compound & case & method & remark & result \\
\hline
Zn-doped wurtzite BeO with Zn on 16.7% of cation sites & fully relaxed, single Be40Zn8O48 SQS & DFT-LDA & not checked against measurements & static permittivity perpendicular to c (at fixed strain) 7.29; static permittivity along c (at fixed strain) 8.11; optical permittivity perpendicular to c 3.32; optical permittivity along c 3.39 \\
La-doped wurtzite AlN with La on 8.33% of cation sites & (0001) film, biaxial strain ε = -1%, one quasi-random cation arrangement in an Al44La4N48 cell & DFT-LDA & not checked against measurements & static permittivity perpendicular to c (at fixed strain) 9.73; static permittivity along c (at fixed strain) 11.66 \\
La-doped wurtzite Al0.67Sc0.33N with La on 8.33% of cation sites & (0001) film, biaxial strain ε = +2%, one quasi-random cation arrangement in an Al28Sc16La4N48 cell & DFT (PBEsol) & not checked against measurements & static permittivity perpendicular to c (at fixed strain) 12.11; static permittivity along c (at fixed strain) 18.05 \\
B-doped wurtzite AlN with B on 16.7% of cation sites, confined to alternate (0001) planes & supercell of Al40B8N48, σ_ij = 0 for all components & DFT (PBEsol) & - & static permittivity perpendicular to c (at fixed strain) 9.43; static permittivity along c (at fixed strain) 10.18 \\
wurtzite AlN co-doped with Ca (8.33% of cation sites) and Ti (8.33% of cation sites) & (0001) film, biaxial strain ε = +3%, one quasi-random cation arrangement in an Al40Ca4Ti4N48 cell & DFT-LDA & not checked against measurements & static permittivity perpendicular to c (at fixed strain) 9.99; static permittivity along c (at fixed strain) 13.14 \\
wurtzite Al0.67Sc0.33N with substitutional Be (2.08% of cations) and substitutional O (2.08% of anions) & fully relaxed, single Al31Sc16BeN47O SQS & DFT-LDA & - & static permittivity perpendicular to c (at fixed strain) 9.81; static permittivity along c (at fixed strain) 14.03 \\
wurtzite GaN co-doped with Ca (16.7% of cation sites) and Ti (16.7% of cation sites) & (0001) film, biaxial strain ε = 0%, one quasi-random cation arrangement in a Ga32Ca8Ti8N48 cell & r2SCAN meta-GGA & not checked against measurements & static permittivity perpendicular to c (at fixed strain) 11.76; static permittivity along c (at fixed strain) 14.10 \\
wurtzite-type AlN containing Zr at 6.25% of cation sites and charge-balancing cation vacancies at 2.08% of cation sites & fully relaxed, single Al44Zr3N48 SQS & r2SCAN meta-GGA & - & static permittivity perpendicular to c (at fixed strain) 8.37; static permittivity along c (at fixed strain) 11.71 \\
wurtzite GaN co-doped with Ca (8.33% of cation sites) and Sn (8.33% of cation sites) & fully relaxed, single Ga40Ca4Sn4N48 SQS & r2SCAN+rVV10 & not checked against measurements & static permittivity perpendicular to c (at fixed strain) 10.30; static permittivity along c (at fixed strain) 11.80 \\
wurtzite GaN with Mg on 4.17% of the cation sites and Ti on 4.17% of the cation sites & stress-free, one quasi-random Ga44Mg2Ti2N48 cell & r2SCAN+rVV10 & not checked against measurements & static permittivity perpendicular to c (at fixed strain) 9.84; static permittivity along c (at fixed strain) 11.02 \\
wurtzite AlN co-doped with Zn (4.17% of cation sites) and Ge (4.17% of cation sites) & fully relaxed, single Al44Zn2Ge2N48 SQS & r2SCAN+rVV10 & - & static permittivity perpendicular to c (at fixed strain) 7.94; static permittivity along c (at fixed strain) 9.31 \\
wurtzite AlN with Y on 25% of the cation sites, with the dopants filling whole columns along c & stress-free, Al36Y12N48 cell & HSE06 hybrid DFT & - & static permittivity perpendicular to c (at fixed strain) 9.88; static permittivity along c (at fixed strain) 11.89 \\
Y-doped wurtzite AlN with Y on 33.3% of cation sites & (0001) film, biaxial strain ε = +1%, one quasi-random cation arrangement in an Al32Y16N48 cell & DFT (PBEsol) & not checked against measurements & static permittivity perpendicular to c (at fixed strain) 11.04; static permittivity along c (at fixed strain) 15.24 \\
Er-doped wurtzite AlN with Er on 8.33% of cation sites & fully relaxed, single Al44Er4N48 SQS & HSE06 hybrid DFT & - & static permittivity perpendicular to c (at fixed strain) 8.26; static permittivity along c (at fixed strain) 10.09 \\
Mg-doped wurtzite ZnO with Mg on 16.7% of cation sites & (0001) film, biaxial strain ε = -2%, one quasi-random cation arrangement in a Zn40Mg8O48 cell & r2SCAN meta-GGA & not checked against measurements & static permittivity perpendicular to c (at fixed strain) 7.74; static permittivity along c (at fixed strain) 8.46 \\
Be-doped wurtzite GaN with 18.8% cation substitution and compensating N vacancies on 6.25% of N sites & fully relaxed, single Ga39Be9N45 SQS & DFT (PBEsol) & not checked against measurements & static permittivity perpendicular to c (at fixed strain) 9.70; static permittivity along c (at fixed strain) 10.96 \\